Simulation summary

rhombohedral Zn7S4Te3 [R3m], neutral sulfur monovacancy (site 2 of 4), 42-atom cell, from the pure elements
functional: r2SCAN+rVV10
energy of formation: 4.35 eV

rhombohedral Pd3Cu4 [R-3]
functional: r²SCAN
remark: doubtful: the average over energy may be far from the value at the Fermi level itself, and can even change the other way
N(E) within ~0.4 eV of E_F: 0.516 states/eV per atom